Computed values

## single Co adatom on Ta(110) with Ir in a quarter of its top layer
r2SCAN+rVV10 results
remark: the added element's arrangement is assumed
closest Ta separation at the diffusion saddle point (lowest-barrier hop): 2.41 Å
h_TS of the easiest hop (zero at the clean surface's outermost atom): 1.91 Å
Bader partial charge at the lowest-barrier hop's transition state: -0.35 e
adatom spin moment magnitude (Hirshfeld) at the lowest-barrier hopping saddle point: 1.87 μB

## a Si vacancy near the interface of SiO2 on Si(111), 1.5 Å into the Si from interface 2, at a site bonded to 4 Si, Fermi level at the VBM of Si, against Si
r2SCAN results
remark: one site in one model; the defect moves or rebonds away from this site; not checked against measurements
E^f (q = +2): 4.28 eV
E^f (q = +1): 3.59 eV